HSE06 run on rutile germanium oxide, N_O-Si_Ge associate, charge 0, spin 1/2, about C2v symmetry, nucleus: O with 3 Ge at 1.89 to 1.90 Å, 2.51 Å from the atom with the most spin finished: isotropic hyperfine parameter a for ¹⁷O = 5.50 MHz, ¹⁷O anisotropic HFCC A_aniso (A∥ = A_iso + 2A_aniso) = -1.13 MHz, electric quadrupole interaction constant eQV_zz/h of O-17 = 7.70 MHz, asymmetry parameter of the electric-field-gradient (EFG) tensor = 0.11, net spin within the atom's Voronoi cell = 0.000 electrons, spin-up minus spin-down s occupation in the atom's PAW sphere = -0.001 electrons
harmonic transition-state theory on r²SCAN+rVV10//rev-vdW-DF2 run on Al(C2H5)3* → Al(C2H5)2* + C2H5* over NiAl(110) terminated by Al and Ni, iPr-amd precoverage 0.6 nm⁻², 1.64 nm² cell, iPr-amd: N,N'-diisopropylacetamidinate (remark: the same calculation in rev-vdW-DF2 missed its lab check on clean surfaces' barriers; may be too fast, as any rise to the separated fragments isn't counted) finished: log10 of the forward rate coefficient in s⁻¹ at 200 °C = 9.8, log10 of the forward rate coefficient in s⁻¹ at 300 °C = 10.3, log10 of the forward rate coefficient in s⁻¹ at 400 °C = 10.7, log10(s_r) at 300 °C, with s_r the reactive sticking coefficient without blocking by the layer = 0.0
r²SCAN+rVV10 run on individual Mg atom on a free-standing 1H-MoSe2 membrane with a defect cut from its upper face by removing one Mo and three Se atoms bonded to it, where it lands from below finished: Bader charge of Mg = 1.58 e, local magnetic moment on the Mg atom from Hirshfeld partitioning = 0.00 Bohr magnetons, net spin moment = 0.0 Bohr magnetons, r_min(Mg–Se) = 2.51 angstrom, r_min(Mg–Mo) = 2.92 angstrom
r2SCAN run on substitutional N_Si near the interface of HfO2 with an Si(001) substrate, 1.8 Å into the Si from interface 1, the upper (001) face of Si against HfO2 (remark: one site in one model; one charge is only metastable; includes a wider rearrangement of the stack; the same calculation in HSE06 missed its lab check) finished: Fermi energy relative to the Si VBM at which charge states +1 and 0 are equally stable = -0.04 eV, Fermi energy relative to the Si VBM at which charge states +1 and -1 are equally stable = -0.54 eV, Fermi energy relative to the Si VBM at which charge states 0 and -1 are equally stable = -1.04 eV, Fermi energy relative to the Si VBM at which charge states -1 and -3 are equally stable = 1.51 eV
PBEsol ΔSCF on r²SCAN+rVV10 geometries run on hydroxylated (0001) surface of α-Al2O3 with a bridging OH density of 15.3 nm⁻², C atom (in C4H10AlO4; bonded to H, O and 2 C) of the adsorbed product of the step O-AlMe(OiPr)* + O3 → O-Al(OiPr)(OOOMe)* (earlier: AlMe2(OiPr) monomer binds at O-H and loses Me as CH4), coverage 0.73 per nm² (remark: not checked against measurements; the product may have lower forms) finished: C 1s BE shift from gas-phase DMAI (reference atom: C bonded to H, O and 2 C) = -1.71 eV
HSE06 on r²SCAN geometries run on amorphous oxide of In and Zn in the atomic ratio 5:1, O atom (bonded to 4 In at 2.08 to 2.58 Å), defect-free, quenched sample 7 (remark: such values missed their lab check; a learned potential made the glass) finished: ¹⁷O quadrupolar coupling constant C_Q = 4.71 MHz
detailed balance with unit sticking on optB88-vdW//rev-vdW-DF2 run on IrCp(CO)2 adsorbed on Ir(100) (remark: the same calculation in rev-vdW-DF2 missed its lab check on binding energies; an adsorbate's ring lies on the surface, and has nearly left its metal) finished: log10(k_d/s⁻¹) for desorption at 200 °C = -29.1, log10(k_d/s⁻¹) for desorption at 300 °C = -20.7, log10(k_d/s⁻¹) for desorption at 400 °C = -14.8
LC-ωPBE run on In dangling bond (back-bonded to two As and one O) near the Al2O3/In-terminated InAs(001) interface, 0.7 Å into the InAs from interface 2, the lower cation-terminated (001) face of InAs against Al2O3, total charge 0, reaction: among the atoms of In• + HF, a step that breaks In-As and F-H and forms In-O, In-H and Al-F (remark: one path at one site in one model; not checked against measurements) finished: ΔE_IS vs. DB⁰ + HF(g) = 0.86 eV
r²SCAN+rVV10 run on wurtzite-type Al0.67Sc0.33N(0001) capacitor with Ti-terminated TiN(111) electrodes at zero bias, 8 cation planes thick, ordered alloy with zigzag chains of the rarer cation, rock-salt TiN strained to fit the film, single domain, with In in place of all the outermost cations at its top interface, polarized toward the top interface (remark: not checked against measurements; the electrode is strained by up to 5.6%; an interface reacted) finished: P_z(mid-film structure) − P_z(layered hexagonal) at zero field = 108.2 μC/cm2, electric displacement at the centre of the film = 110.1 μC/cm2, out-of-plane strain at the film centre with respect to bulk constrained to the same in-plane lattice = 0.4 %
r²SCAN+rVV10 run on β-phase Si3N4(0001) at coverages of 6.0 NH2 nm⁻² and 6.0 NH nm⁻², reaction N-H* + Mg(EtCp)2 → N-Mg(EtCp)* + EtCpH (first ligand exchange), 1.50 nm² cell finished: TS bond length of the new H-C bond = 1.26 angstrom, TS bond length of the new Mg-N bond = 2.04 angstrom, TS bond length of the scissile N-H bond = 1.59 angstrom, Mg-C distance at the transition state (a bond that the reaction breaks, shortest of 5) = 2.46 Å, Mg-C distance at the transition state (a bond that the reaction breaks, longest of 5) = 2.83 Å, TS imaginary frequency (lower bound) = 563 cm-1
PBEsol run on polar Pca2₁ phase of ZrO2 with 6.25 cat.% Mg and 6.25 cat.% W, stress-free, one quasi-random Zr28Mg2W2O64 cell, uniform polarization reversal with oxygen crossing the cation planes, through Pbcm (remark: the same calculation in r2SCAN+rVV10 missed its lab check; real films switch at far lower fields) finished: intrinsic coercive field from the maximum slope of the switching path, forward = 14.4 MV/cm, backward-switching intrinsic E_c, from the steepest gradient of the energy–polarization path = 13.6 MV/cm
r²SCAN ΔSCF run on baddeleyite-type hafnium dioxide, Sc_Hf-Li_i associate, charge 0, atom: Sc with 7 O at 2.07 to 2.37 Å and 1 Li at 2.36 Å, part of the defect (remark: such values missed their lab check, which had only other elements) finished: Sc 2p core-level shift with respect to Sc_Hf in the -1 charge state = 0.14 eV, Sc 2p BE shift due to initial-state effects, relative to the Sc-on-Hf defect at q = -1 = 0.16 eV, final-state component of the Sc 2p CLS (vs. Sc_Hf with q = -1) = -0.02 eV
r2SCAN run on tin interstitial in amorphous Si4O5N2, charge +1, mean over cells' lowest sites (remark: this method missed its lab check; a learned potential made the glass; charge or spin leaves the guest in some cells) finished: distance from Sn to its nearest neighbor = 2.25 angstrom
PBEsol on HSE06 geometries run on monoclinic gallia, Sn_Ga-Zn_Ga associate, charge +1, spin 1/2, on the Ga site with 4 O at a mean 1.84 Å and the Ga site with 6 O at a mean 2.00 Å, about Cs symmetry, nucleus: Ga with 4 O at 1.83 to 1.87 Å, 4.44 Å from the atom with the most spin, mean of 2 alike finished: ⁶⁹Ga quadrupolar coupling constant C_Q = -14.3 MHz, net spin within the atom's Voronoi cell = 0.000 electrons
r²SCAN ΔSCF on HSE06 geometries run on amorphous Al2O3 film on amorphous InGaZn4O7, O atom (bonded to 3 Al at 1.73 to 1.96 Å; 5.4 Å into the amorphous Al2O3 from the interface) in a stack (remark: atoms' shifts narrowly missed their lab check; one small model of the interface) finished: O 1s binding energy shift relative to the average inside the amorphous Al2O3 = 0.08 eV
r2SCAN run on amorphous indium gallium zinc oxide with an atomic ratio of In:Ga:Zn = 1:3:2, Ga atom (bonded to 4 O; 2.43 Å from the defect) at interstitial H (charge -1; as H on metal; nearest metals In at 1.8 Å, In at 2.3 Å, Ga at 2.4 Å, Ga at 2.7 Å and Ga at 3.1 Å) (remark: not checked against measurements; a learned potential made the glass; usually not the lowest form at this charge; includes a lasting rearrangement of the glass; without the cell's charged background, about 0.2 eV higher per unit of positive charge; with the core hole its sign may differ) finished: initial-state gallium 1s core-electron binding energy minus its mean value in the film without defects = 0.03 eV, initial-state Ga 1s core-level binding energy shift relative to the same atom in the defect-free structure = -0.08 eV
HSE06 on r²SCAN+rVV10 geometries run on wz-AlN containing Mg and Hf at overall cation-site fractions of 12.5% and 12.5%, with the dopants arranged in unbroken columns along [0001], stress-free, Al36Mg6Hf6N48 cell, lowest unconstrained path found for polarization reversal in 48 formula units (remark: not checked against measurements) finished: polarisation switching barrier = 71.0 meV per formula unit
rev-vdW-DF2 run on the reaction C2H6* → 2 CH3* on Rh(100) finished: breaking C–C bond length in the transition state = 1.90 angstrom, ν‡ (magnitude of the imaginary frequency, fixed slab) = 593 cm-1, q_ads(TS), net Bader charge = -0.04 e, E_ZPE(TS) − E_ZPE(IS) = -0.17 eV
PBEsol run on B diffusion along the coincidence interface of Mo(110) with β-Si3N4(0001), matched at 15:2 surface cells, rotated by 19.5°, Si3N4 strained by 3.6% and 1.5% (remark: the same calculation in r2SCAN missed its lab check; an idealized interface; some host atoms leave their sites in the lowest form) finished: energy of B in the interstitial position above its ground-state configuration there = 0.00 eV
r2SCAN run on zinc-blende Si0.5Ge0.5, P_Ge-O_i associate, an ordered alloy, charge -1, C2v symmetry, atom: the defect's O, with 2 Si as neighbours finished: Einstein wavenumber ν̃_E in the stiffest direction with the remaining atoms held fixed = 652 cm-1, Einstein wavenumber along the intermediate principal axis (all other atoms fixed) = 454 cm-1, lowest vibrational wavenumber from the single-atom partial Hessian (all other atoms frozen) = 224 cm-1
r²SCAN+rVV10 run on antipolar orthorhombic Pbca Hf0.5Zr0.5O2 with a gadolinium cation fraction of 12.5% and a compensating oxygen-vacancy concentration of 3.12% of O sites, clamped to the polar phase's (111) plane at +2% biaxial strain, in its own lowest orientation, one quasi-random Hf14Zr14Gd4O62 cell finished: effective coordination number of Gd = 6.7, mean bond length around Gd = 2.331 angstrom, effective coordination number of Hf = 6.6, mean bond length around Hf = 2.136 angstrom, effective coordination number of Zr = 6.5, mean bond length around Zr = 2.152 angstrom
HISS run on an O vacancy holding one H in amorphous In-Sn oxide (In:Sn = 5:1), Fermi level at the conduction band minimum, against ½O2 and ½H2 (remark: a learned potential made the glass; not checked against measurements; some of its traps are shallow in r2SCAN, and may ionise in a larger cell; at some sites another trap is over 1 eV lower) finished: std. dev. of formation energy over sites, q = -1 = 0.88 eV
r2SCAN run on Hf-doped GaAs (F-43m, 6.9×10²⁰ cm⁻³, 3.12% of Ga sites substituted), periodic array of neutral dopants, at the undoped r2SCAN lattice, no spin-orbit coupling (remark: not checked against measurements; dopant states pin the Fermi level, so the carrier count is an estimate) finished: Fermi energy measured from the bottom of the conduction band for rigid filling of the undoped host bands with as many electrons = 0.370 eV, g(E_F) of the undoped host in the rigid-band model at equal electron concentration = 1.2e+20 per eV per cm³
RPBE on r²SCAN geometries run on vanadium aluminum carbide (space group P6_3/mmc, #194), Na diffusing by the vacancy mechanism, on Al's site, paired with a vacancy of Al (remark: not checked against measurements) finished: solute–vacancy binding energy (positive = attractive) = -0.06 eV
ωB97X-D3(BJ) run on gas-phase reaction HCl + Si(OSiH3)3 → H + SiCl(OSiH3)3, second reactant: a molecular model of an E′ centre, which is a threefold Si with an unpaired electron; surface modeled: silica finished: entropy of reaction at 298 K and 1 bar = -54.4 J/(mol K)
DD-PBE0 on HSE06 geometries run on monoclinic zirconium oxide (space group P2_1/c, #14), Sc_Zr-Sc_Zr associate, charge -1, spin 1/2, about C1 symmetry, nucleus: O with 3 Zr at 2.05 to 2.20 Å, 2.72 Å from the atom with the most spin (remark: this charge is never the stable one) finished: isotropic hyperfine parameter a for ¹⁷O = -9.70 MHz, ¹⁷O anisotropic HFCC A_aniso (A∥ = A_iso + 2A_aniso) = -8.83 MHz, electric quadrupole interaction constant eQV_zz/h of O-17 = -1.36 MHz, net spin within the atom's Voronoi cell = 0.050 electrons
RPBE on rescaled rev-vdW-DF2 geometries run on subsurface interstitial C under the Al/Ru-terminated RuAl(110) surface, 1.3 C atoms/nm², most stable site 2.15 to 4.3 Å deep (remark: the same calculation in rev-vdW-DF2 missed its lab check on pure metals) finished: absorption energy (C referenced to gas-phase CH4 − 2 H2, negative = exothermic) = 2.54 eV, E − E(C on surface) = 1.03 eV
binary-encounter-Bethe (BEB) theory on G0W0 levels//ωB97X-D3(BJ) run on gaseous nBuNH2, name: butylamine (remark: not checked against measurements) finished: electron-impact total ionization cross section (TICS) at 10 eV = 0.0598 Å², electron-impact total ionization cross section (TICS) at 12 eV = 0.305 Å², electron-impact total ionization cross section (TICS) at 15 eV = 1.63 Å², electron-impact total ionization cross section (TICS) at 20 eV = 4.83 Å², electron-impact total ionization cross section (TICS) at 30 eV = 9.66 Å², electron-impact total ionization cross section (TICS) at 50 eV = 13.6 Å²
r²SCAN+rVV10 run on germanium (100)-(2×1) with a single hydrogen on each dimer atom, after 4.7 H per nm² are replaced by fluorine, 1.28 nm² cell (remark: this method missed its lab check on level shifts) finished: vacuum potential energy step change from the unmodified surface, relative to the deep-slab potential = 1.80 eV
r2SCAN run on Li substituting for Ti in amorphous TiSi, mean over sites (remark: not checked against measurements; a learned potential made the glass; sites were chosen for an easy hop of the host's atom) finished: E_bind to an adjacent Ti vacancy (> 0 for attraction) = -0.06 eV, migration barrier into a neighboring Ti vacancy = 0.27 eV
r²SCAN ΔSCF run on amorphous oxide of In and Ga in the atomic ratio 1:5, O atom (neighbours Ga at 1.87 Å (which has 4 O), Ga at 1.90 Å (4 O), Ga at 2.03 Å (3 O); 2.57 Å from the defect) at an O vacancy holding one H (charge -1; as H on metal; the missing O was bonded to 1 In and 2 Ga; nearest metals In at 1.9 Å, Ga at 2.0 Å, Ga at 2.8 Å, Ga at 3.5 Å and Ga at 3.6 Å) (remark: not checked against measurements; a learned potential made the glass; it may ionize in a larger cell; metals trap two of the electrons, and in HSE06 such forms are almost never as stable as charge +1; without the cell's charged background, about 0.2 eV higher per unit of positive charge) finished: O 1s chemical shift in binding energy, referenced to the average of all O sites in the defect-free film = -0.46 eV
HSE06 on r²SCAN geometries run on amorphous Ga-Zn oxide (Ga:Zn = 2:1), O atom (bonded to 2 Ga and 1 Zn; 2.62 Å from the defect) at interstitial H (charge -1; as H on metal; nearest metals Zn at 1.7 Å, Ga at 1.7 Å, Ga at 3.2 Å, Ga at 3.3 Å and Ga at 3.4 Å) (remark: such values missed their lab check; a learned potential made the glass; usually not the lowest form at this charge; includes a lasting rearrangement of the glass) finished: ¹⁷O quadrupolar coupling constant C_Q = 5.70 MHz